DFT results

InGaZnO4 with an amorphous structure, Ga atom (with a share of the trapped electrons; neighbours O at 1.89, 1.90 and 1.99 Å; nearest metal Zn at 2.58 Å; 1.32 Å from the defect) at an O vacancy (charge 0; the missing O was bonded to 2 Ga and 1 Zn; nearest metals Ga at 1.3 Å, Zn at 1.9 Å, Ga at 2.5 Å, Ga at 3.1 Å and Zn at 3.4 Å) by LAK ΔSCF on r2SCAN geometries (remark: not checked against measurements; a learned potential made the glass) -> core-level Ga 2p binding-energy shift (relative to its element's mean in the defect-free film) -0.94 eV
amorphous Ga2O3, Ga atom (with a share of the trapped electrons; neighbours O at 1.86, 1.90 and 1.98 Å; nearest metal Ga at 2.36 Å; 3.91 Å from the defect) at an O vacancy holding one H (charge -1; as H on metal; the missing O was bonded to 3 Ga; nearest metals Ga at 1.6 Å, Ga at 1.9 Å, Ga at 2.4 Å, Ga at 3.2 Å and Ga at 3.5 Å) by LAK ΔSCF on r2SCAN geometries (remark: not checked against measurements; a learned potential made the glass; metals trap two of the electrons, and in HSE06 such forms are almost never as stable as charge +1; without the cell's charged background, about 0.2 eV higher per unit of positive charge) -> core-level Ga 2p binding-energy shift (relative to its element's mean in the defect-free film) -0.32 eV